Q: What does HSE06 hybrid DFT give for trigonal CrTa5 (P-3m1, no. 164)?
A: The theoretical energy gap is 0.0 eV.

Q: What does HSE06+D3(BJ) give for monoclinic PtHf2Se3Te3 (Cm, no. 8) (-1% [010] uniaxial strain)?
A: The theoretical energy gap is 0.7 eV.

Measurements on CdS (F-43m) find a band gap of 2.5 eV (cubic, 298 K).
Q: What does DD-PBE0 give for cubic cadmium sulfide (F-43m, no. 216)?
A: The theoretical energy gap is 2.1 eV.

Q: What does rMGGAC give for tetragonal YBaTe2F (P4/mmm, no. 123) (in the BaYSe2F lattice)?
A: The theoretical energy gap is 1.1 eV.